Relaxed structures from a DFT study of Ga on In's site at the P core of the 90° Shockley partial in InP (F-43m)

They can include metastable forms and reference structures, such as a clean host or a free molecule. Learned potentials proposed many of the starting structures, and made any amorphous part.

The defect in the dipole's cell (GaIn287P288), relaxed in r2SCAN:
576
Lattice="20.4103 -20.5032 0.021 22.9027 20.5032 -0.0398 0 0 16.707" pbc="T T T"
P 11.427 -10.664 0.022
P 21.134 -7.418 0.002
P 28.301 -7.266 0.001
In 8.952 -6.363 0.016
In 23.519 -6.442 0
In 30.701 -6.433 0.023
P 23.683 -3.872 -0.005
P 30.781 -3.866 0.009
P 37.692 -3.931 -0.001
P 8.851 -3.808 0.014
In 3.963 -2.975 0.006
In 18.935 -2.997 -0.003
P 19.368 -0.463 -0.009
In 1.105 0.429 0.002
In 8.182 0.408 0.034
P 36.889 2.949 -0.007
P 22.074 2.985 -0.011
In 17.377 3.895 -0.006
In 24.489 3.864 -0.013
P 17.442 6.439 0.004
P 24.601 6.419 -0.006
P 31.887 6.363 0.039
In 19.832 7.279 -0.005
In 27.021 7.267 0
In 34.312 7.257 -0.007
P 12.643 9.789 -0.014
P 19.841 9.831 0.003
P 27.056 9.829 -0.006
In 15.038 10.622 0.031
In 22.236 10.693 -0.01
In 29.476 10.688 0.007
P 22.183 13.251 -0.015
P 29.441 13.25 -0.015
In 17.39 14.023 -0.004
In 24.587 14.106 -0.021
In 19.637 17.494 -0.032
P 3.53 -0.437 0.065
In 31.868 3.783 0.113
P 15.004 13.172 0.088
In 14.545 0.592 0.195
In 33.183 -3.088 0.288
P 33.932 -0.616 0.901
In 12.054 0.596 1.462
P 36.005 -0.626 1.741
P 12.754 -3.716 1.927
P 22.213 -10.632 1.966
In 12.675 -6.294 2.029
P 30.052 -0.499 2.006
In 25.389 0.442 1.989
In 40.846 0.451 2.038
P 11.423 3.039 2.012
In 6.753 3.898 2.03
In 13.785 3.94 2.046
In 9.062 7.28 2.028
In 23.223 17.512 2.049
P 22.838 20.059 2.046
P 17.624 -17.503 2.089
In 20.035 -16.644 2.093
P 19.912 -14.091 2.092
P 27.079 -14.059 2.066
In 15.04 -13.258 2.094
In 22.303 -13.201 2.066
P 15.072 -10.68 2.081
P 29.441 -10.68 2.077
In 31.853 -9.902 2.088
In 10.222 -9.758 2.115
In 17.51 -9.821 2.072
In 24.643 -9.821 2.063
P 31.842 -7.363 2.093
P 17.52 -7.258 2.096
P 24.716 -7.268 2.086
P 10.233 -7.172 2.102
In 19.958 -6.448 2.071
In 27.116 -6.424 2.083
P 20.109 -3.879 2.084
P 27.225 -3.866 2.076
P 5.221 -3.813 2.106
In 36.513 -3.141 2.101
In 22.524 -2.979 2.075
In 29.62 -3.04 2.093
In 7.645 -2.91 2.141
In 15.282 -2.928 2.058
P 15.907 -0.441 2.116
P 22.95 -0.437 2.055
In 4.78 0.436 2.131
In 18.282 0.418 2.106
P 4.387 2.983 2.07
P 18.509 2.976 2.082
P 25.711 2.99 2.061
In 35.549 3.727 2.078
In 28.164 3.826 2.072
In 20.9 3.85 2.082
P 35.516 6.324 2.067
P 21.006 6.408 2.085
P 28.246 6.393 2.081
P 13.839 6.474 2.081
In 30.68 7.243 2.131
In 16.244 7.258 2.093
In 23.405 7.279 2.084
P 16.243 9.805 2.115
P 23.437 9.839 2.082
P 30.712 9.825 2.096
In 18.633 10.659 2.093
In 25.848 10.699 2.081
P 18.584 13.212 2.094
P 25.812 13.261 2.071
In 20.97 14.085 2.076
In 28.228 14.13 2.077
P 20.836 16.641 2.057
In 34.223 -6.542 2.222
P 33.037 2.887 2.25
P 7.234 -0.372 2.252
P 34.165 -4.003 2.409
In 32.354 0.418 2.651
P 12.319 -0.416 3.854
In 28.832 0.43 4.038
In 37.083 0.428 3.992
In 21.09 -9.831 4.134
P 13.865 -7.181 4.149
In 11.646 -2.881 4.088
P 26.448 -0.439 4.13
P 39.562 -0.437 4.055
P 14.922 2.972 4.12
P 36.849 2.971 4.149
P 7.871 3.108 4.142
In 39.288 3.84 4.13
In 10.263 3.939 4.111
P 10.252 6.482 4.119
P 24.436 16.65 4.142
In 19.636 17.526 4.133
P 21.225 -17.515 4.18
In 23.619 -16.639 4.175
P 16.276 -14.104 4.179
P 23.489 -14.08 4.159
In 18.697 -13.246 4.179
In 25.891 -13.245 4.167
P 11.437 -10.675 4.19
P 18.679 -10.688 4.176
P 25.822 -10.694 4.154
In 28.226 -9.873 4.16
In 13.856 -9.765 4.162
P 21.142 -7.275 4.174
P 28.243 -7.331 4.173
In 30.656 -6.596 4.186
In 16.316 -6.366 4.181
In 23.545 -6.403 4.172
In 9.032 -6.232 4.194
P 30.639 -4.071 4.165
P 37.702 -3.905 4.204
P 16.436 -3.804 4.187
P 23.688 -3.847 4.167
P 9.066 -3.626 4.199
In 3.937 -2.986 4.184
In 18.909 -2.986 4.167
In 26.091 -2.986 4.162
P 19.369 -0.451 4.229
P 3.535 -0.444 4.174
In 1.132 0.438 4.15
In 14.716 0.4 4.193
In 21.795 0.43 4.173
P 29.36 2.949 4.183
P 22.09 2.982 4.163
In 17.312 3.825 4.162
In 24.506 3.855 4.153
P 17.408 6.385 4.18
P 24.618 6.419 4.164
P 31.885 6.355 4.242
In 19.802 7.246 4.173
In 34.316 7.242 4.162
In 12.65 7.286 4.169
In 27.037 7.283 4.166
P 12.635 9.826 4.175
P 19.827 9.803 4.177
P 27.083 9.852 4.164
In 15.046 10.609 4.212
In 22.222 10.676 4.171
In 29.506 10.736 4.175
P 22.174 13.234 4.164
P 29.51 13.318 4.159
In 17.391 14.041 4.188
In 24.576 14.094 4.157
In 31.853 3.776 4.332
P 15.024 13.15 4.264
In 8.357 0.59 4.381
In 32.925 -3.127 4.488
P 32.254 -0.636 5.127
In 10.843 0.59 5.651
P 30.176 -0.632 5.949
P 36.121 -0.504 6.136
In 40.816 0.432 6.147
P 22.267 -10.686 6.246
In 29.583 -3.126 6.239
In 25.362 0.461 6.246
P 11.428 3.039 6.176
In 20.891 3.835 6.247
In 13.819 3.855 6.223
In 28.131 3.858 6.244
P 13.831 6.412 6.24
In 9.058 7.277 6.218
P 25.803 13.244 6.244
In 20.97 14.092 6.248
In 28.218 14.109 6.241
P 20.832 16.652 6.225
In 23.22 17.524 6.227
P 22.847 20.074 6.193
P 17.597 -17.518 6.262
In 20.016 -16.66 6.267
P 19.9 -14.103 6.27
P 27.072 -14.06 6.27
In 15.074 -13.221 6.268
In 22.307 -13.245 6.264
P 15.058 -10.655 6.255
P 29.431 -10.678 6.254
In 31.839 -9.881 6.286
In 10.228 -9.763 6.278
In 17.484 -9.814 6.262
In 24.667 -9.83 6.255
P 17.532 -7.256 6.256
P 24.705 -7.276 6.263
P 31.839 -7.34 6.299
P 10.235 -7.176 6.278
In 27.106 -6.45 6.265
In 19.956 -6.409 6.261
In 12.675 -6.298 6.262
P 20.109 -3.854 6.254
P 27.191 -3.896 6.262
P 5.201 -3.841 6.263
P 12.745 -3.714 6.268
In 36.504 -3.052 6.276
In 22.53 -2.978 6.257
In 7.612 -2.915 6.264
In 15.253 -2.914 6.298
P 6.987 -0.428 6.315
P 22.957 -0.439 6.262
In 4.619 0.436 6.294
In 18.127 0.42 6.303
P 4.372 2.996 6.251
P 18.487 2.968 6.253
P 25.693 3.005 6.253
In 35.637 3.846 6.279
In 6.749 3.892 6.255
P 21.001 6.397 6.258
P 28.237 6.418 6.262
P 35.558 6.406 6.254
In 16.228 7.239 6.271
In 23.404 7.266 6.251
In 30.668 7.27 6.306
P 16.237 9.79 6.299
P 23.435 9.826 6.256
P 30.709 9.844 6.269
In 18.63 10.644 6.266
In 25.847 10.684 6.253
P 18.591 13.196 6.266
In 34.232 -6.534 6.367
P 15.663 -0.378 6.415
P 33.219 2.94 6.432
P 34.188 -3.989 6.485
In 33.843 0.464 6.823
P 10.571 -0.434 8.028
In 29.131 0.437 8.192
In 37.358 0.403 8.17
In 25.887 -13.199 8.346
P 25.86 -10.65 8.349
In 28.267 -9.821 8.346
P 13.897 -7.229 8.328
In 16.337 -6.396 8.35
P 16.487 -3.843 8.345
P 23.697 -3.838 8.349
In 26.102 -2.959 8.343
In 11.272 -2.901 8.259
P 19.369 -0.457 8.345
P 39.743 -0.455 8.28
P 26.645 -0.431 8.26
In 21.77 0.439 8.329
P 36.876 2.935 8.346
P 7.925 2.987 8.322
P 22.075 2.988 8.342
P 29.393 2.978 8.311
P 15.002 3.104 8.334
In 10.287 3.895 8.274
In 17.38 3.89 8.348
In 24.49 3.866 8.34
In 39.29 3.853 8.324
P 10.245 6.444 8.301
P 24.602 6.421 8.347
In 12.649 7.246 8.325
In 19.832 7.278 8.349
In 34.309 7.255 8.347
P 12.634 9.79 8.339
P 27.059 9.83 8.348
In 22.236 10.692 8.344
P 22.183 13.251 8.338
P 29.443 13.251 8.339
In 17.388 14.021 8.35
In 24.587 14.107 8.332
P 24.454 16.664 8.315
In 19.636 17.491 8.322
P 21.214 -17.519 8.357
In 23.61 -16.651 8.361
P 16.279 -14.092 8.361
P 23.502 -14.091 8.356
In 18.699 -13.238 8.36
P 11.422 -10.665 8.376
P 18.676 -10.678 8.358
In 13.848 -9.798 8.352
In 21.091 -9.825 8.356
P 21.139 -7.265 8.355
P 28.3 -7.266 8.354
In 8.954 -6.363 8.369
In 23.547 -6.399 8.353
In 30.699 -6.434 8.376
P 30.78 -3.866 8.363
P 37.69 -3.933 8.353
P 8.852 -3.808 8.368
In 3.963 -2.971 8.359
In 18.933 -2.99 8.35
P 3.531 -0.432 8.419
In 1.105 0.429 8.355
In 8.181 0.411 8.387
P 17.443 6.435 8.357
P 31.886 6.363 8.392
In 27.023 7.269 8.353
P 19.841 9.829 8.357
In 15.032 10.62 8.385
In 29.48 10.688 8.361
P 15.002 13.17 8.441
In 14.547 0.59 8.548
In 31.868 3.784 8.466
In 33.183 -3.09 8.642
P 33.931 -0.618 9.256
In 12.055 0.596 9.813
P 36.004 -0.631 10.096
P 12.757 -3.717 10.282
In 25.39 0.446 10.344
P 17.621 -17.507 10.442
In 20.032 -16.647 10.447
P 19.91 -14.094 10.445
P 27.072 -14.055 10.422
In 22.315 -13.235 10.448
P 15.041 -10.686 10.448
P 29.43 -10.678 10.437
In 31.844 -9.903 10.444
In 17.468 -9.824 10.449
In 24.676 -9.822 10.446
P 31.84 -7.364 10.447
P 24.719 -7.266 10.439
In 19.946 -6.409 10.446
In 27.118 -6.422 10.438
In 12.677 -6.296 10.384
P 27.227 -3.863 10.429
In 22.525 -2.969 10.433
In 29.623 -3.04 10.448
In 15.285 -2.929 10.413
P 30.052 -0.498 10.36
P 22.95 -0.429 10.412
In 40.845 0.448 10.392
P 4.381 2.991 10.43
P 11.422 3.039 10.364
P 18.51 2.972 10.438
P 25.712 2.994 10.416
In 35.545 3.723 10.433
In 20.901 3.849 10.437
In 28.165 3.827 10.426
In 6.748 3.901 10.386
In 13.785 3.94 10.398
P 35.509 6.32 10.422
P 21.007 6.407 10.439
P 28.247 6.395 10.436
P 13.837 6.474 10.433
In 9.056 7.282 10.384
In 16.244 7.257 10.445
In 23.406 7.279 10.438
P 23.438 9.839 10.435
In 18.632 10.658 10.446
In 25.849 10.7 10.435
P 18.583 13.212 10.447
P 25.812 13.261 10.425
In 20.969 14.084 10.429
In 28.229 14.131 10.429
P 20.836 16.641 10.411
In 23.223 17.512 10.403
P 22.838 20.059 10.4
In 15.032 -13.264 10.451
P 22.275 -10.678 10.462
In 10.225 -9.759 10.473
P 17.519 -7.258 10.452
P 10.235 -7.173 10.456
P 5.221 -3.812 10.459
P 20.102 -3.849 10.45
In 36.512 -3.144 10.456
In 7.645 -2.909 10.493
P 15.908 -0.442 10.471
In 4.778 0.442 10.486
In 18.285 0.413 10.465
In 30.681 7.244 10.486
P 16.241 9.804 10.467
P 30.714 9.825 10.451
In 34.221 -6.545 10.576
P 7.231 -0.37 10.605
P 33.034 2.885 10.604
P 34.164 -4.005 10.763
In 32.354 0.416 11.006
P 12.319 -0.416 12.206
In 37.083 0.428 12.346
In 11.646 -2.881 12.44
P 39.562 -0.437 12.411
In 28.832 0.43 12.392
P 21.225 -17.515 12.534
In 23.619 -16.64 12.545
P 16.276 -14.103 12.533
In 18.697 -13.247 12.532
In 25.892 -13.246 12.529
P 18.679 -10.688 12.532
P 25.822 -10.694 12.547
In 28.227 -9.873 12.532
In 13.855 -9.765 12.536
P 21.142 -7.275 12.529
P 28.243 -7.331 12.529
P 13.865 -7.181 12.506
In 30.656 -6.596 12.541
In 16.316 -6.366 12.538
In 23.544 -6.403 12.524
In 9.032 -6.232 12.547
P 30.639 -4.071 12.521
P 16.436 -3.804 12.545
P 23.687 -3.847 12.52
In 3.937 -2.986 12.537
In 18.909 -2.987 12.543
In 26.091 -2.986 12.514
P 3.535 -0.444 12.528
P 26.448 -0.439 12.483
In 1.132 0.438 12.504
In 14.716 0.4 12.546
In 21.795 0.43 12.533
P 29.36 2.949 12.537
P 14.922 2.972 12.472
P 22.09 2.982 12.52
P 36.849 2.971 12.503
P 7.872 3.108 12.494
In 17.312 3.825 12.515
In 39.288 3.841 12.483
In 10.264 3.939 12.463
In 24.506 3.855 12.509
P 17.408 6.385 12.533
P 24.618 6.419 12.518
P 10.252 6.481 12.471
In 19.802 7.246 12.526
In 34.316 7.242 12.519
In 12.65 7.286 12.521
In 27.037 7.283 12.52
P 12.635 9.826 12.527
P 19.827 9.803 12.53
P 27.083 9.852 12.518
In 22.222 10.676 12.524
In 29.506 10.737 12.529
P 22.174 13.234 12.517
P 29.51 13.318 12.512
In 17.391 14.041 12.542
In 24.576 14.094 12.511
P 24.436 16.65 12.495
In 19.636 17.526 12.487
P 23.49 -14.08 12.552
P 11.437 -10.675 12.553
In 21.089 -9.831 12.57
P 37.701 -3.905 12.558
P 9.066 -3.626 12.552
P 19.369 -0.451 12.594
P 31.885 6.355 12.598
In 15.046 10.609 12.564
P 15.024 13.15 12.618
In 8.357 0.59 12.734
In 31.853 3.776 12.687
In 32.925 -3.127 12.843
P 32.254 -0.636 13.483
In 10.843 0.589 14.003
P 30.174 -0.632 14.303
P 36.123 -0.499 14.493
In 40.817 0.436 14.501
P 11.429 3.038 14.527
P 22.847 20.075 14.546
P 17.6 -17.513 14.615
In 20.019 -16.657 14.621
P 19.901 -14.1 14.623
P 27.078 -14.064 14.627
In 15.082 -13.215 14.625
In 22.295 -13.212 14.646
P 29.443 -10.681 14.614
P 15.088 -10.649 14.621
In 31.848 -9.88 14.641
In 10.224 -9.762 14.636
In 17.525 -9.812 14.64
In 24.635 -9.829 14.637
P 17.533 -7.255 14.612
P 24.703 -7.277 14.615
P 10.233 -7.176 14.632
In 27.105 -6.452 14.62
In 19.968 -6.447 14.636
In 12.674 -6.296 14.617
P 20.115 -3.884 14.621
P 27.188 -3.899 14.614
P 5.2 -3.842 14.616
P 12.742 -3.713 14.622
In 29.581 -3.127 14.593
In 22.529 -2.988 14.615
In 36.505 -3.048 14.63
In 7.612 -2.917 14.617
P 22.957 -0.448 14.618
In 25.361 0.457 14.602
P 4.378 2.989 14.611
P 18.486 2.97 14.609
P 25.692 3.002 14.608
In 20.89 3.836 14.603
In 35.642 3.85 14.633
In 6.754 3.889 14.61
In 13.82 3.856 14.575
In 28.131 3.856 14.599
P 13.833 6.413 14.591
P 21.001 6.398 14.612
P 28.236 6.416 14.616
P 35.565 6.41 14.609
In 16.229 7.241 14.623
In 9.063 7.275 14.574
In 23.403 7.266 14.605
P 16.239 9.791 14.65
P 23.434 9.826 14.609
P 30.707 9.843 14.624
In 18.632 10.644 14.619
In 25.846 10.683 14.606
P 18.592 13.197 14.62
P 25.803 13.243 14.597
In 20.97 14.093 14.602
In 28.217 14.108 14.594
P 20.832 16.653 14.579
In 23.221 17.524 14.58
P 22.205 -10.64 14.742
P 31.842 -7.339 14.653
In 34.234 -6.533 14.721
In 15.25 -2.912 14.654
P 6.988 -0.43 14.668
In 4.62 0.43 14.65
In 18.123 0.423 14.662
In 30.667 7.27 14.661
P 34.19 -3.987 14.839
P 15.66 -0.376 14.77
P 33.222 2.943 14.786
In 33.844 0.466 15.176
P 10.572 -0.434 16.381
In 29.125 0.432 16.546
In 37.362 0.413 16.524
In 11.27 -2.901 16.613
P 39.745 -0.453 16.634
P 26.64 -0.444 16.614
In 10.291 3.893 16.628
P 21.215 -17.52 16.71
In 23.611 -16.653 16.715
P 16.307 -14.065 16.715
P 23.508 -14.094 16.71
In 18.732 -13.198 16.714
In 25.892 -13.201 16.7
P 25.868 -10.653 16.703
P 18.822 -10.624 16.711
In 13.855 -9.797 16.705
Ga 21.094 -9.825 16.708
In 28.272 -9.821 16.699
P 13.896 -7.228 16.681
In 16.336 -6.394 16.703
P 16.486 -3.842 16.699
In 26.089 -2.977 16.696
In 21.769 0.435 16.683
P 7.93 2.983 16.676
P 29.392 2.975 16.665
P 15.001 3.106 16.688
In 39.304 3.874 16.678
P 10.252 6.441 16.654
In 12.653 7.246 16.679
P 24.453 16.663 16.668
